Calculated properties

| Crystal | Case | Theory | Remark | Smallest bond length between C of the adsorbate and Mo of the surface [Å] | Longest C–C bond in the adsorbed species [Å] |
|---|---|---|---|---|---|
| chd adsorbed on Mo(110) precovered with 10.7 O per nm² | 1.12 nm² cell, chd: 1,3-cyclohexadiene | rev-vdW-DF2 | the layer rearranges into a higher form than its reference, and a lower one may exist; the layer has a lower arrangement that the search missed | 2.28 | 1.54 |